Q: What does r2SCAN give for CaPdBN (space group P4/nmm, no. 129) (remark: metallic, and in good metals electrons carry most of the heat)?
A: The K/μ is 1.96, the longitudinal sound velocity v_L is 6.38 km s⁻¹, the v_t is 3.52 km s⁻¹, the mean sound speed is 3.92 km s⁻¹, the Θ_D is 491 K and the minimum lattice thermal conductivity is 1.3 W/m·K.

Task: estimate the r2SCAN result for Li4PtCrO6 (space group C2).
Answer: Cr atomic magnetic moment μ(Cr) 1.73 Bohr magnetons

Q: What does r2SCAN give for calcium magnesium orthosilicate (space group Pnma, no. 62) (remark: elastically unstable)?
A: The second-order elastic constant C11 is 226 GPa, the second-order elastic constant C12 is 51.0 GPa, the second-order elastic constant C13 is 77.4 GPa, the second-order elastic constant C22 is 232 GPa, the second-order elastic constant C23 is 73.7 GPa and the second-order elastic constant C33 is 234 GPa.

Task: estimate the r²SCAN+rVV10 result for Y₄SnAsTe₂ (space group P2/m, no. 10).
Answer: second-order elastic constant C44 56.6 GPa, second-order elastic constant C55 55.4 GPa, second-order elastic constant C66 44.3 GPa, second-order elastic constant C15 -19.2 GPa, second-order elastic constant C25 19.8 GPa and second-order elastic constant C35 0.8 GPa